First-principles data

r2SCAN meta-GGA run on rhombohedral bismuth indium oxide (Bi3InO6) (space group R-3, No. 148) finished: density ρ = 8.41 g/cm^3, ΔE vs. competing phases = 59 meV atom⁻¹, E_coh = 4.00 eV atom⁻¹
a fit to the RPA's screening (on r2SCAN's bands) run on monoclinic LaTaO4 (space group P21/c) finished: inverse screening length μ = 1.41 Å⁻¹